1. Cl₂ on non-crystalline Al₂O₃ with 7.2 F per nm², molecular adsorption, coverage 0.90 nm⁻²: RPBE-D3//r²SCAN+rVV10 (remark: not checked against measurements; one small patch, and a learned potential made the glass; the surface is metastable, as it has a lower form) adsorption energy, negative when adsorption is favourable -0.36 eV
2. Aurivillius-phase Ta₂Bi₂SrO₉ in Cmc2₁, Pt_Sr: G₀W₀@r²SCAN + r²SCAN relaxation energies (remark: spin-orbit coupling matters here, and is left out; less sure for a partly filled d or f shell; the host's gap is unsure; a doubtful quasiparticle; not converged with the cell's size; not checked against measurements) trap level Et − Ev (2+/0) 1.46 eV
3. A-type La₂O₃, Hf_La-V_La associate, q = -1, S = 1/2, approximately C1 symmetry: r²SCAN on HSE06 geometries (remark: this charge is never the stable one; not fully relaxed) total spin population on the Hf atoms -0.01 electrons, total spin population on the La atoms -0.01 electrons, total spin population on the O atoms 1.02 electrons
4. the reaction Mo((CH3)3CN)2(N(CH3)2)2* → Mo((CH3)3CN)(N(CH3)2)2* + (CH3)3CN* on Mo(110) precovered with 4.6 CO per nm², 1.75 nm² cell: harmonic transition-state theory on r²SCAN+rVV10//rev-vdW-DF2 (remark: the same calculation in rev-vdW-DF2 missed its lab check on clean surfaces' barriers; may be too fast, as any rise to the separated fragments isn't counted) log₁₀ of the forward rate constant kf (s⁻¹) at 200 °C 6.1, log₁₀ of the forward rate constant kf (s⁻¹) at 300 °C 7.3, log₁₀ of the forward rate constant kf (s⁻¹) at 400 °C 8.2
5. amorphous In-Ga-Zn oxide (In:Ga:Zn = 3:2:1), In atom (bonded to 6 O; 3.62 Å from the defect) at an O vacancy holding one H (charge -1; as H on metal; the missing O was bonded to 2 In, 1 Ga and 1 Zn; nearest metals Ga at 1.9 Å, Zn at 2.1 Å, In at 2.2 Å, In at 2.4 Å and In at 3.6 Å): HSE06 on r²SCAN geometries (remark: such values missed their lab check, which had only other elements; a learned potential made the glass; it may ionize in a larger cell; metals trap two of the electrons, and in HSE06 such forms are almost never as stable as charge +1) C_Q (e²qQ/h) of ¹¹⁵In 276 MHz
6. monoclinic HfO₂(1̄11) surface, hydroxylated to 2.3 terminal OH nm⁻² and 2.3 bridging OH nm⁻², with 2.3 H₂O nm⁻², reaction O-H* + InMe3 → O-InMe2* + CH4 (first ligand exchange), 1.31 nm² surface cell: r²SCAN+rVV10 (remark: not checked against measurements) energy change on going from the separated reactants to the separated products -2.26 eV, energy of the adsorbed products relative to the separated reactants, before desorption -2.46 eV, energy required to desorb the gaseous product 0.20 eV
7. Ru(0001), with a full layer of H in fcc hollows, C atom (bonded to 2 H, N and C) of intact adsorbed (3-aminopropyl)triethoxysilane, coverage 0.63 per nm²: RPBE ΔSCF on r²SCAN+rVV10 geometries (remark: not checked against measurements; at best metastable, as a reacted form is lower) core-level C 1s binding-energy shift (relative to C bonded to 2 H, N and C in gaseous APTES, after adding the adsorbate-free surface's work function) -0.46 eV
8. single F-for-O substitution in an amorphous oxide with cation composition In:Ga:Zn = 1:4:1, average over sites, Fermi energy at the conduction band bottom, with respect to ½F₂ and ½O₂: HSE06 (relaxed in HSE06) (remark: a learned potential made the glass; not checked against measurements) formation energy in charge state +1 -0.41 eV
9. RhSi in Pnma, K diffusion by exchange with a vacancy, Si-substitutional, in a pair with V_Si, axes chosen so that c > a > b, rich limits at Δμi = 0 or zero vacancy formation energy, whichever is reached first, without other compounds: RPBE on r²SCAN geometries (remark: the same calculation in r2SCAN missed its lab check; diffusion in real samples may be far faster) diffusion activation energy at the equilibrium vacancy concentration under Rh-rich conditions 1.70 eV, diffusion activation energy at the equilibrium vacancy concentration under Si-rich conditions 3.28 eV
10. diffusion of the pair of substitutional C and a vacancy on Si sites in bulk MnP-type NiSi: r2SCAN (remark: not checked against measurements) migration energy barrier 0.84 eV
11. pristine AlN (101̄0) facet, surface Al atom (bonded to 3 N; 2.8 Å below the adsorbate-free surface's top heavy atom) beside intact adsorbed BF3, coverage = 1.08/nm2: HSE06 ΔSCF on r²SCAN+rVV10 geometries (remark: its lab check passed, but had no case like this; at best metastable, as a reacted form is lower; a bond of the surface opens) ΔBE(Al 2p3/2) vs. the substrate peak 1.15 eV
12. amorphous Ga2O3, H on metal at an O vacancy holding two H (charge 0): HSE06 on r²SCAN geometries (remark: such values missed their lab check, which had only other elements; a learned potential made the glass) mean magnitude of the ²H quadrupolar coupling constant C_Q over 16 sites 0.080 MHz, ²H nuclear quadrupole coupling constant C_Q (absolute value, minimum over 16 sites) 0.052 MHz, highest absolute value of C_Q(²H) across 16 sites 0.108 MHz, standard deviation (1σ) of the magnitude of the ²H quadrupolar coupling constant C_Q over 16 sites 0.015 MHz, average of abs(C_Q) for hydrogen-2 over the 5 sites where it is bound to 1 Ga 0.079 MHz, average of abs(C_Q) for hydrogen-2 over the 10 sites where it is bound to 2 Ga 0.082 MHz
13. Au in Fm3̄m, Hᵢ-V_Au associate: RPBE + defect scattering theory dρ_0/dc (c → 0) 3.51 μΩ cm per at.%
14. NH-terminated TiN(111) (1 ML of NH on the sites of the next N layer), C atom (in C6H18N3Ti; bonded to 3 H and C; one of 2 alike) of the adsorbed product of the step N-Ti(NEtMe)3* + NH3 → N-Ti(NH2)(NEtMe)2* + HNEtMe (earlier: Ti(NEtMe)4 binds at N-H and loses NEtMe as HNEtMe), coverage = 1.08/nm2: r²SCAN on r²SCAN+rVV10 geometries (remark: an idealized termination; the product may have lower forms; the hole is probably overscreened in this small cell; a charge-transfer final state, so the main line may lie higher) atoms-in-molecules (AIM) charge on C with the core vacancy present and its charge counted -1.15 e, extra electrons in the adsorbate's Bader volumes with the core hole relative to the ground state (overestimate of charge transfer) 0.65
15. quartz-type GeO₂, Mg_Ge, charge -1, spin 1/2, about C2 symmetry, nucleus: Ge with 4 O at 1.74 to 1.76 Å, 1.74 Å from the atom with the most spin, mean of 2 alike: r²SCAN on HSE06 geometries ⁷³Ge NQCC (eQV_zz/h) 19.8 MHz, integrated spin magnetization in the atom's Voronoi volume -0.005 electrons
16. galena (PbS), Sb_S, Δμi = 0 for all elements, relative to the elemental phases: HSE06 (remark: not checked against measurements) E_form (EF at midgap) 1.91 eV, most stable charge state with the Fermi level at midgap -1 e, formation energy at the VBM for charge state -1 2.31 eV
17. diamond cubic Si in Fd-3m, Au on Si's site next to interstitial Fe, charge 0, spin 3/2, about Cs symmetry, nucleus: Si with 4 Si at 2.34 to 2.35 Å, 4.74 Å from the atom with the most spin, mean of 2 alike: DD-PBE0 on HSE06 geometries (remark: the isotropic part lacks core polarization) Fermi-contact hyperfine coupling a for silicon-29 -6.03 MHz, anisotropic part b of the silicon-29 hyperfine interaction (where A∥ = a + 2b) -1.27 MHz
18. adsorbed Re cluster of size n = 5 on Ti(0001), lowest total energy among the structures sampled, no cluster-surface reaction: PBEsol (remark: the same calculation in r2SCAN+rVV10 missed its lab check; the program warned about an electronic state; the slab's magnetism may be an artefact) formation energy per metal atom (reference: bulk metal) 0.94 eV, cohesive energy per atom of the adsorbed cluster, including its bonding to the surface, vs. free atoms (positive = bound) 7.85 eV, energy required to break up into separate 3- and 2-atom clusters on the surface 0.98 eV
19. Ga-site W with added H close to the a-HfO₂/a-InGaZnO₄ interface, 1.4 Å deep in a-InGaZnO₄, measured from interface 1: HSE06 (remark: one site in one model; one charge is only metastable; the glass itself may hold the carrier; includes a wider rearrangement of the stack; an unsure charge correction; not checked against measurements) thermodynamic transition level ε(+4/+3) relative to the valence band maximum of amorphous InGaZnO₄ 3.59 eV, thermodynamic transition level ε(+4/+2) relative to the valence band maximum of amorphous InGaZnO₄ 3.06 eV
20. C-type Y₂O₃, Ni_Y, on Y bonded to 6 O at 2.28 Å on average, magnetization 2 μB per cell at charge -1 and 1 μB per cell at charge -2, not the lowest-energy form at charge -1: DD-r²SCAN (remark: one vibration describes it poorly; a real capture probably passes through an excited state; the host also self-traps holes; from an extrapolated curve; such barriers missed their lab check, and real ones can be far lower) Marcus barrier for hole capture in charge state -2 1.91 eV
21. TaAl3 in I4/mmm, D022 structure, under a constant hydrostatic tension of 2 GPa, in tension along [001], other stresses relaxed, stress and strain counted from the hydrostatic state: r2SCAN (remark: past the first instability in r2SCAN) strain enthalpy at 15% tensile strain 234.1 meV atom⁻¹, strain enthalpy at 17.5% tensile strain 302.4 meV atom⁻¹, strain enthalpy at 20% tensile strain 374.1 meV atom⁻¹, strain enthalpy at 22.5% tensile strain 447.7 meV atom⁻¹, strain enthalpy at 25% tensile strain 521.8 meV atom⁻¹, strain enthalpy at 27.5% tensile strain 595.4 meV atom⁻¹
22. amorphous Ga-Zn-O with Ga:Zn = 1:1, O atom (bonded to 1 Ga and 2 Zn; 3.90 Å from the defect) at interstitial H (charge +1; as a hydroxyl; nearest metals Ga at 2.4 Å, Ga at 2.5 Å, Ga at 2.6 Å, Zn at 2.9 Å and Zn at 3.1 Å): LAK on r²SCAN geometries (remark: such values missed their lab check; a learned potential made the glass; includes a lasting rearrangement of the glass; the sign means little, as η is near 1) ¹⁷O C_Q -3.62 MHz
23. bilayer of GaSe-type GaInSe2 (Se-In-Ga-Se from the bottom) on GaSe-type GaInSe2 (Se-Ga-In-Se from the bottom) midway between AbbA BaaB and AbbA CbbC stacking, site order: bottom to top, uppercase = anion: rev-vdW-DF2 (remark: not checked against measurements; sensitive to the choice of valence shells) stacking energy relative to AbbA BaaB 14.53 meV per unit cell, vertical separation between the closest atomic planes of neighboring layers 3.202 angstrom
24. amorphous In-Ga-Zn oxide (In:Ga:Zn = 2:1:1), O atom (bonded to 2 In, 1 Ga and 1 Zn; 2.80 Å from the defect) at an O vacancy with one H 2.2 Å away (charge -1; as H on metal; the missing O was bonded to 1 In and 2 Ga; the metals nearest to the vacant site are Ga at 1.0 Å, Ga at 1.8 Å, In at 2.7 Å, In at 3.0 Å and Zn at 3.4 Å): LAK on r²SCAN geometries (remark: such values missed their lab check; a learned potential made the glass; metals trap two of the electrons, and in HSE06 such forms are almost never as stable as charge +1; the sign means little, as η is near 1) ¹⁷O C_Q -3.23 MHz